DFT results

CdGeTeSe (P3m1, No. 156); r2SCAN+rVV10; V/N: 28.1 A^3/atom